First-principles data

At the r2SCAN ΔSCF on HSE06 geometries level, the mean line of the regular Ge atoms inside the amorphous GeO2 in a stack of GeO2 on (110)-oriented Ge (remark: one small model of the interface; includes this model's interface dipole) shows a difference of the Ge 2p binding energy from that of gaseous GeH4 (the solid's counted from the valence band maximum of Ge, and the gas's from the vacuum level) of -5.25 eV.